First-principles data

Q: What does r²SCAN+rVV10 give for a surface N atom (bonded to 2 Si, and to F of the adsorbate; accepting an H bond from O; 1.4 Å below the adsorbate-free surface's top heavy atom) beside reacted F2 (split into HF (with H from the slab, with no bond to the surface) and F (on N)) on Si3N4(0001) (β phase, OH: 6.0 nm⁻², NH: 6.0 nm⁻²) (coverage 0.67 per nm²) (remark: the surface is metastable, as it has a lower form; other products may be lower)?
A: The N-Si bond length (min) is 1.72 Å, the distance from N to its farthest bonded Si neighbor is 1.75 Å, the substrate–adsorbate bond distance d(N–F) is 1.45 Å and the d(H···A) of the H-bond accepted from O is 2.31 Å.